{"formula": "vapor-phase conversion of SiBr4 and Zn(C2H5)2 into SiBr3CH2CH3 and Zn(C2H5)Br by exchange of ligands", "xc": "ωB97X-D3(BJ)", "ΔS of reaction at 1 bar and 298 K [J/(mol K)]": 9.0, "zero-point vibrational energy contribution to the heat of reaction [kJ/mol]": 4.6}
{"formula": "the gas-phase ligand exchange ScCl3 + SiH2Cl2 → ScHCl2 + SiHCl3", "xc": "ωB97X-D3(BJ)", "ΔS of reaction at 1 bar and 298 K [J/(mol K)]": 6.4, "zero-point vibrational energy contribution to the heat of reaction [kJ/mol]": -6.9}
{"formula": "reaction RuCl2(CO)3(g) + SiH4(g) → Ru(SiH3)Cl(CO)3(g) + HCl(g)", "xc": "ωB97X-D3(BJ)", "ΔS of reaction at 1 bar and 298 K [J/(mol K)]": 5.8, "zero-point vibrational energy contribution to the heat of reaction [kJ/mol]": -1.2}
{"formula": "the gas-phase ligand exchange CrO2Cl2 + Zn(C2H5)2 → CrO2(C2H5)Cl + Zn(C2H5)Cl", "xc": "ωB97X-D3(BJ)", "remark": "a species has a lower, rearranged form", "ΔS of reaction at 1 bar and 298 K [J/(mol K)]": 4.2, "zero-point vibrational energy contribution to the heat of reaction [kJ/mol]": 1.4}
{"formula": "the gas-phase silylation NbBr5 + SiH4 → Nb(SiH3)Br4 + HBr", "xc": "ωB97X-D3(BJ)", "ΔS of reaction at 1 bar and 298 K [J/(mol K)]": 14.0, "zero-point vibrational energy contribution to the heat of reaction [kJ/mol]": -1.7}
{"formula": "gas-phase silylation Ru(CH3)Cp(CO)2 + SiH4 → Ru(SiH3)(CH3)(CO)2 + CpH", "xc": "ωB97X-D3(BJ)", "ΔS of reaction at 1 bar and 298 K [J/(mol K)]": 62.2, "zero-point vibrational energy contribution to the heat of reaction [kJ/mol]": -0.3}
{"formula": "protolytic elimination of CH3CHCH2 from Co(CH2CHCH2)(CO)3 + N2H4 to form Co(NH2NH)(CO)3 in the gas phase", "xc": "ωB97X-D3(BJ)", "ΔS of reaction at 1 bar and 298 K [J/(mol K)]": 24.3, "zero-point vibrational energy contribution to the heat of reaction [kJ/mol]": -3.0}
{"formula": "oxidative addition reaction Ru(CH2CHCHCH2)(CO)2 + HI → RuH(CH2CHCHCH2)I(CO)2 in the gas phase", "xc": "ωB97X-D3(BJ)", "remark": "a species has a lower, rearranged form; the path may end in a higher isomer of the product", "ΔS of reaction at 1 bar and 298 K [J/(mol K)]": -158.3, "zero-point vibrational energy contribution to the heat of reaction [kJ/mol]": 12.7}
{"formula": "gas-phase oxidative addition Ir(EtCp) + HCl → IrH(EtCp)Cl", "xc": "ωB97X-D3(BJ)", "ΔS of reaction at 1 bar and 298 K [J/(mol K)]": -164.4, "zero-point vibrational energy contribution to the heat of reaction [kJ/mol]": 12.3}
{"formula": "the gas-phase reaction Hf(N(CH3)2)4 + Si(NH2)4 → Hf(NHSi(NH2)3)(N(CH3)2)3 + HN(CH3)2", "case": "second reactant: a molecular model of an amino group; surface modeled: silicon nitride", "xc": "ωB97X-D3(BJ)", "remark": "the new group bends back onto the metal, which a surface may not allow", "ΔS of reaction at 1 bar and 298 K [J/(mol K)]": 0.7, "zero-point vibrational energy contribution to the heat of reaction [kJ/mol]": 3.7}
{"formula": "the gas-phase reaction Mo(cyclo[CH2CHCHCHCHCHCH])(CO)2 + SiH(OSiH3)3 → MoH(cyclo[CH2CHCHCHCHCHCH])(Si(OSiH3)3)(CO)2", "case": "second reactant: a molecular model of a hydride; surface modeled: silica", "xc": "ωB97X-D3(BJ)", "remark": "the bond is only partly broken in the product", "ΔS of reaction at 1 bar and 298 K [J/(mol K)]": -210.6, "zero-point vibrational energy contribution to the heat of reaction [kJ/mol]": 5.8}
{"formula": "vapor-phase conversion of IrF6 and TiCl4 into IrClF5 and TiCl3F by exchange of ligands", "xc": "ωB97X-D3(BJ)", "ΔS of reaction at 1 bar and 298 K [J/(mol K)]": 28.0, "zero-point vibrational energy contribution to the heat of reaction [kJ/mol]": -0.9}
{"formula": "bimolecular gas-phase addition step SiH2Cl2 + MoO2Cl2 → MoO(SiH2ClO)Cl3", "xc": "ωB97X-D3(BJ)", "ΔS of reaction at 1 bar and 298 K [J/(mol K)]": -167.2, "zero-point vibrational energy contribution to the heat of reaction [kJ/mol]": 4.3}
{"formula": "gas-phase protolysis Rh(cod)Cp + HCl → Rh(cod)Cl + CpH", "case": "cod: 1,5-cyclooctadiene", "xc": "ωB97X-D3(BJ)", "ΔS of reaction at 1 bar and 298 K [J/(mol K)]": 41.9, "zero-point vibrational energy contribution to the heat of reaction [kJ/mol]": 8.0}
{"formula": "oxidative addition reaction IrH(CO)3 + H2O → IrH2(OH)(CO)3 in the gas phase", "xc": "ωB97X-D3(BJ)", "ΔS of reaction at 1 bar and 298 K [J/(mol K)]": -151.5, "zero-point vibrational energy contribution to the heat of reaction [kJ/mol]": 7.4}
{"formula": "the gas-phase protolysis Ir(EtCp)(cod) + HCl → Ir(cod)Cl + EtCpH", "case": "EtCpH: 1-ethylcyclopentadiene, cod: 1,5-cyclooctadiene", "xc": "ωB97X-D3(BJ)", "ΔS of reaction at 1 bar and 298 K [J/(mol K)]": 61.8, "zero-point vibrational energy contribution to the heat of reaction [kJ/mol]": 7.7}